At the LAK on r2SCAN geometries level, an O atom (bonded to 2 In and 1 Ga; 3.93 Å from the defect) at interstitial H (charge -1; as H on metal; nearest metals Zn at 1.7 Å, In at 1.9 Å, Zn at 2.6 Å, Ga at 2.8 Å and Ga at 3.0 Å) in a-InGaZnO₄ (cooling rate 270 K/ps) (remark: such values missed their lab check; a learned potential made the glass; usually not the lowest form at this charge) shows a ¹⁷O quadrupolar coupling constant C_Q of 5.27 MHz.
According to r2SCAN, an O atom (bonded to 4 In at 2.13 to 2.28 Å) in amorphous In-Ga-Zn-O (In:Ga:Zn = 5:1:3) (melt-quench model no. 4, without defects) (remark: such values missed their lab check; a learned potential made the glass) has a ¹⁷O quadrupolar coupling constant C_Q of -1.04 MHz and a quadrupole asymmetry parameter η of 0.14.
According to LAK on r2SCAN geometries, an O atom (bonded to 3 In and 1 Zn; 3.93 Å from the defect) at interstitial H (charge -1; as a hydroxyl; nearest metals In at 2.5 Å, Zn at 2.7 Å, In at 2.7 Å, In at 2.8 Å and Zn at 3.1 Å) in amorphous In-Ga-Zn-O (In:Ga:Zn = 3:1:1) (remark: such values missed their lab check; a learned potential made the glass; it may ionize in a larger cell; metals trap two of the electrons, and in HSE06 such forms are almost never as stable as charge +1; the sign means little, as η is near 1) has a ¹⁷O quadrupolar coupling constant C_Q of 1.82 MHz.
At the HSE06 on r2SCAN geometries level, an O atom (bonded to 4 In; 3.97 Å from the defect) at interstitial H (charge -1; as a hydroxyl; nearest metals Ga at 2.4 Å, In at 2.7 Å, In at 2.9 Å, Zn at 2.9 Å and In at 3.1 Å) in amorphous In-Ga-Zn-O (In:Ga:Zn = 2:1:1) (remark: such values missed their lab check; a learned potential made the glass; the structure isn't a minimum in HSE06; it may ionize in a larger cell; metals trap two of the electrons, and in HSE06 such forms are almost never as stable as charge +1; includes a lasting rearrangement of the glass) shows a ¹⁷O quadrupolar coupling constant C_Q of 2.38 MHz.
According to LAK on r2SCAN geometries, an O atom (bonded to 3 In and 1 Zn; 3.99 Å from the defect) at an O vacancy (charge +2; the missing O was bonded to 2 In, 1 Ga and 1 Zn; nearest metals In at 2.1 Å, In at 2.3 Å, Ga at 2.4 Å, Zn at 2.9 Å and Ga at 3.3 Å) in amorphous In-Ga-Zn-O (In:Ga:Zn = 3:1:2) (remark: such values missed their lab check; a learned potential made the glass; includes a lasting rearrangement of the glass; the sign means little, as η is near 1) has a ¹⁷O quadrupolar coupling constant C_Q of -2.07 MHz.
At the r2SCAN level, an O atom (bonded to 4 In at 2.14 to 2.23 Å) in amorphous In-Ga-Zn oxide (In:Ga:Zn = 10:1:1) (defect-free, quenched sample 1) (remark: such values missed their lab check; a learned potential made the glass) shows a ¹⁷O quadrupolar coupling constant C_Q of 2.15 MHz and a quadrupole asymmetry parameter η of 0.78.
At the LAK on r2SCAN geometries level, an O atom (bonded to 2 In and 1 Zn; to 3 In without the defect; 2.62 Å from the defect) at interstitial H (charge -1; as a hydroxyl; nearest metals Zn at 2.4 Å, Zn at 2.5 Å, Zn at 2.6 Å, In at 2.8 Å and Zn at 3.1 Å) in amorphous In-Ga-Zn oxide (In:Ga:Zn = 1:1:2) (remark: such values missed their lab check; a learned potential made the glass; it may ionize in a larger cell; metals trap two of the electrons, and in HSE06 such forms are almost never as stable as charge +1) shows a ¹⁷O quadrupolar coupling constant C_Q of 4.91 MHz.
According to LAK on r2SCAN geometries, an O atom (bonded to 3 Ga; 3.58 Å from the defect) at an O vacancy holding two H (charge 0; as two H on metals; the missing O was bonded to 3 Ga; nearest metals Ga at 1.8 Å, Ga at 2.0 Å, Ga at 2.4 Å, Ga at 2.8 Å and Zn at 3.2 Å) in amorphous In-Ga-Zn-O (In:Ga:Zn = 1:4:1) (remark: such values missed their lab check; a learned potential made the glass) has a ¹⁷O quadrupolar coupling constant C_Q of 5.11 MHz.
At the HSE06 on r2SCAN geometries level, an O atom (bonded to 1 In and 3 Ga at 1.90 to 2.50 Å) in amorphous In-Ga oxide (In:Ga = 3:1) (defect-free, quenched sample 2) (remark: such values missed their lab check; a learned potential made the glass) shows a ¹⁷O quadrupolar coupling constant C_Q of 4.55 MHz.
According to HSE06 on r2SCAN geometries, an O atom (neighbours Ga at 1.88 Å (which has 3 O), Ga at 1.96 Å (4 O), In at 2.24 Å (6 O), In at 2.43 Å (6 O); 2.19 Å from the defect) at an O vacancy holding one H (charge +1; as H on metal; the missing O was bonded to 2 Ga and 1 Zn; nearest metals Ga at 1.7 Å, Zn at 1.9 Å, Ga at 2.1 Å, Ga at 2.9 Å and In at 3.5 Å) in amorphous In-Ga-Zn-O (In:Ga:Zn = 1:3:2) (remark: such values missed their lab check; a learned potential made the glass) has a ¹⁷O quadrupolar coupling constant C_Q of 2.20 MHz and a quadrupole asymmetry parameter η of 0.22.
At the r2SCAN level, an O atom (bonded to 2 In and 2 Ga; 3.91 Å from the defect) at an O vacancy holding one H (charge +1; as H on metal; the missing O was bonded to 1 In and 2 Ga; nearest metals Ga at 1.9 Å, Ga at 2.0 Å, In at 2.3 Å, In at 3.3 Å and Ga at 3.5 Å) in a-InGaO (In:Ga = 1:2) (remark: such values missed their lab check; a learned potential made the glass) shows a ¹⁷O quadrupolar coupling constant C_Q of 3.29 MHz and a quadrupole asymmetry parameter η of 0.79.
According to HSE06 on r2SCAN geometries, an O atom (bonded to 1 In, 1 Ga and 2 Zn; 3.69 Å from the defect) at an O vacancy (charge 0; the missing O was bonded to 3 In and 1 Zn; nearest metals In at 1.9 Å, In at 2.2 Å, Zn at 2.3 Å, In at 2.3 Å and Zn at 3.2 Å) in amorphous In-Ga-Zn-O (In:Ga:Zn = 4:2:3) (remark: such values missed their lab check; a learned potential made the glass; it may ionize in a larger cell) has a ¹⁷O quadrupolar coupling constant C_Q of -2.22 MHz.
According to LAK on r2SCAN geometries, an O atom (bonded to 2 In and 1 Ga; 2.79 Å from the defect) at interstitial H (charge -1; as H on metal; nearest metals In at 1.9 Å, In at 1.9 Å, Zn at 3.0 Å, Ga at 3.3 Å and In at 3.4 Å) in amorphous In-Ga-Zn-O (In:Ga:Zn = 2:2:1) (remark: such values missed their lab check; a learned potential made the glass; usually not the lowest form at this charge; the sign means little, as η is near 1) has a ¹⁷O quadrupolar coupling constant C_Q of -3.79 MHz.
At the HSE06 on r2SCAN geometries level, an O atom (bonded to 1 In and 3 Zn; to 1 In and 2 Zn without the defect; 3.92 Å from the defect) at interstitial H (charge -1; as a hydroxyl; nearest metals In at 2.5 Å, In at 2.6 Å, Zn at 2.6 Å, Zn at 2.7 Å and In at 2.9 Å) in amorphous In-Ga-Zn-O (In:Ga:Zn = 5:1:6) (remark: such values missed their lab check; a learned potential made the glass; it may ionize in a larger cell; metals trap two of the electrons, and in HSE06 such forms are almost never as stable as charge +1; includes a lasting rearrangement of the glass) shows a ¹⁷O quadrupolar coupling constant C_Q of -2.93 MHz.
At the HSE06 on r2SCAN geometries level, an O atom (bonded to 3 Ga at 1.85 to 2.01 Å) in a-GaZnO (Ga:Zn = 2:1) (melt-quench model no. 1, without defects) (remark: such values missed their lab check; a learned potential made the glass) shows a ¹⁷O quadrupolar coupling constant C_Q of 4.97 MHz.
According to HSE06 on r2SCAN geometries, an O atom (bonded to 3 Ga at 1.81 to 1.95 Å) in a-GaZnO (Ga:Zn = 5:1) (melt-quench model no. 2, without defects) (remark: such values missed their lab check; a learned potential made the glass) has a ¹⁷O quadrupolar coupling constant C_Q of 4.25 MHz.